Calculated properties

RuOCp adsorbed on Ru(0001) by rev-vdW-DF2 (remark: this method missed its lab check) => formation energy (reference phases: Ru(s), CH<sub>4</sub>(g), H<sub>2</sub>O(g), H<sub>2</sub>(g)) 4.98 eV
Rh(111) with adsorbed CHNC by r²SCAN+rVV10//rev-vdW-DF2 (remark: the same calculation in rev-vdW-DF2 missed its lab check; the slab's lower magnetic state isn't used) => formation energy relative to CH<sub>4</sub>(g), NH<sub>3</sub>(g) and H<sub>2</sub>(g) 3.74 eV
F on O's site in amorphous In-Zn oxide (In:Zn = 2:1), at an O site originally bonded to Zn at 1.98 Å, In at 2.12 Å, In at 2.12 Å, In at 2.59 Å, Fermi level at the conduction band minimum, against ½F2 and ½O2 by DFT (r2SCAN) (remark: a learned potential made the glass; not checked against measurements; one site in one model) => defect formation energy E^f[X^q] for q = +1 -1.77 eV
Mo(110) with adsorbed CH<sub>3</sub>CH<sub>2</sub>C(O)CCHCCHCH by RPBE//rev-vdW-DF2 (remark: the same calculation in rev-vdW-DF2 missed its lab check) => formation energy relative to CH<sub>4</sub>(g), H<sub>2</sub>O(g) and H<sub>2</sub>(g) 7.93 eV